Cs$_2$Au$_2$Se$_3$ [C2/c]; r²SCAN+rVV10 shifted to the HSE06 gap; refractive index along the b axis at 589 nm 2.50; refractive index (589 nm, 22° from c) 2.62; 589 nm refractive index along an indicatrix axis inclined at 22° to a 2.90
Ruddlesden–Popper Ba$_3$Hf$_2$S$_7$ [I4/mmm]; r²SCAN+rVV10 shifted to the HSE06 gap; index of refraction at 589 nm for light polarized perpendicular to the c-axis 2.85; n$_c$(589 nm) 2.83
C$_7$H$_{13}$N$_3$O$_3$ [P2$_1$]; r²SCAN+rVV10 shifted to the HSE06 gap; refractive index (589 nm, 18° from c) 1.57; 589 nm refractive index along an indicatrix axis inclined at 12° to a 1.63; refractive index along the b axis at 589 nm 1.65
Rb2Li2HfO4 [C2/m]; r²SCAN shifted to the HSE06 gap; n$_c$(589 nm) 1.79; refractive index along the b axis at 589 nm 1.84; index of refraction for 589 nm light polarized perpendicular to the bc-plane 1.84